First-principles data

GaN channel with an a-Sc0.6Si0.4O1.46N0.16 dielectric by DFT (r2SCAN) (remark: a learned potential made the glass) → ρ (insulator) 2.98 g/cm3, high-frequency dielectric constant of the insulator 3.27
GaN channel with an a-Hf0.6Ta0.4O1.6N0.4 dielectric by DFT (r2SCAN) (remark: a learned potential made the glass) → ρ (insulator) 8.75 g/cm3, high-frequency dielectric constant of the insulator 4.81
amorphous Ta0.7La0.3O1.34N0.57 on 4H-SiC by DFT (r2SCAN) (remark: a learned potential made the glass) → ρ (insulator) 7.62 g/cm3, high-frequency dielectric constant of the insulator 4.98
amorphous Pr0.8Al0.2O1.5 on GaN by DFT (r2SCAN) (remark: a learned potential made the glass) → ρ (insulator) 5.82 g/cm3, high-frequency dielectric constant of the insulator 3.88
GaN channel with an a-Ca0.6Zr0.4O1.02N0.25 dielectric by DFT (r2SCAN) (remark: a learned potential made the glass) → ρ (insulator) 3.74 g/cm3, high-frequency dielectric constant of the insulator 3.98
GaN channel with an a-Si0.9Al0.1N1.3 dielectric by DFT (r2SCAN) (remark: a learned potential made the glass) → ρ (insulator) 2.79 g/cm3, high-frequency dielectric constant of the insulator 3.90
amorphous Ge2Sc2O7 on GaN by DFT (r2SCAN) (remark: a learned potential made the glass) → ρ (insulator) 3.80 g/cm3, high-frequency dielectric constant of the insulator 3.32
GaN channel with an a-Ba2P2O7 dielectric by DFT (r2SCAN) (remark: a learned potential made the glass) → ρ (insulator) 3.91 g/cm3, high-frequency dielectric constant of the insulator 2.56